Calculated properties

r²SCAN predicts that In2Ga4Sn3 [C2/m] has a CIE L* of 94, a CIE a* of 0.00, a CIE b* of 0.00 and a colour coordinate C* (CIELAB) of 0.00. r²SCAN gives Al2 Mo1 [Cmcm] a CIE L* of 73, a CIE a* of -1, a CIE b* of -4 and a colour coordinate C* (CIELAB) of 4. r²SCAN gives Ga1 Rh3 Zn2 [Cmmm] a CIE L* of 75, a CIE a* of -2, a CIE b* of -1 and a colour coordinate C* (CIELAB) of 2. r²SCAN predicts that Ga11 Rh1 Sr1 [C2/m] has a CIE L* of 88, a CIE a* of 1, a CIE b* of 0.00 and a colour coordinate C* (CIELAB) of 1. r²SCAN predicts that Al1 Mn1 Pd2 [P4/mmm] has a CIE L* of 75, a CIE a* of 1, a CIE b* of -3 and a colour coordinate C* (CIELAB) of 3. r²SCAN gives Sr2CaRh4As3 [P-4m2] a CIE L* of 74, a CIE a* of -1, a CIE b* of 6 and a colour coordinate C* (CIELAB) of 7. r²SCAN+rVV10 predicts that La2YInN [P4/mmm] has a CIE L* of 77, a CIE a* of -1, a CIE b* of 7 and a colour coordinate C* (CIELAB) of 7. r²SCAN+rVV10 predicts that K2InTe2 [Cmc21] has a CIE L* of 54, a CIE a* of 2, a CIE b* of -4 and a colour coordinate C* (CIELAB) of 5. r²SCAN gives RuPd3Al4 [P4/mmm] a CIE L* of 77, a CIE a* of -4, a CIE b* of 19 and a colour coordinate C* (CIELAB) of 19. r²SCAN gives TiCoIr2 [P4/mmm] a CIE L* of 81, a CIE a* of -1, a CIE b* of -5 and a colour coordinate C* (CIELAB) of 5. r²SCAN gives Co1 Ir1 Sc1 Si2 [I-4m2] a CIE L* of 72, a CIE a* of 10, a CIE b* of -3 and a colour coordinate C* (CIELAB) of 11. r²SCAN+rVV10 gives La5 P1 S4 [I4/mmm] a CIE L* of 47, a CIE a* of 14, a CIE b* of -9 and a colour coordinate C* (CIELAB) of 17. r²SCAN gives Mg3Ru2RhSn3 [P-62m] a CIE L* of 73, a CIE a* of 3, a CIE b* of 10 and a colour coordinate C* (CIELAB) of 11. r²SCAN predicts that Pt3Ge [Cmcm] has a CIE L* of 80, a CIE a* of 0.00, a CIE b* of 4 and a colour coordinate C* (CIELAB) of 4. r²SCAN gives Ta1 V1 W6 [P4/mmm] a CIE L* of 79, a CIE a* of 2, a CIE b* of 2 and a colour coordinate C* (CIELAB) of 3. r²SCAN gives Ge1 Ni3 Y4 [Pmm2] a CIE L* of 80, a CIE a* of -1, a CIE b* of 5 and a colour coordinate C* (CIELAB) of 6. r²SCAN gives ScMgAu6 [C2/m] a CIE L* of 82, a CIE a* of 0.00, a CIE b* of 6 and a colour coordinate C* (CIELAB) of 6. r²SCAN gives Al1 Pt1 Zr4 [I422] a CIE L* of 80, a CIE a* of 3, a CIE b* of 2 and a colour coordinate C* (CIELAB) of 4. r²SCAN predicts that La2 Mg1 Rh3 Sn4 [P-4m2] has a CIE L* of 73, a CIE a* of -3, a CIE b* of 7 and a colour coordinate C* (CIELAB) of 8. r²SCAN gives Ga8 Ni3 Pd2 [Cmmm] a CIE L* of 77, a CIE a* of 4, a CIE b* of 3 and a colour coordinate C* (CIELAB) of 5. r²SCAN predicts that Ca3Pt7Au2 [R-3m] has a CIE L* of 82, a CIE a* of 1, a CIE b* of 6 and a colour coordinate C* (CIELAB) of 6. r²SCAN gives Ge1 Nb1 Ta1 [Fmmm] a CIE L* of 79, a CIE a* of 0.00, a CIE b* of 2 and a colour coordinate C* (CIELAB) of 2. r²SCAN gives Ca4PtAg2 [R-3m] a CIE L* of 79, a CIE a* of 1, a CIE b* of 10 and a colour coordinate C* (CIELAB) of 10. r²SCAN gives C4 N3 Ti8 [C2/m] a CIE L* of 72, a CIE a* of 4, a CIE b* of 7 and a colour coordinate C* (CIELAB) of 8.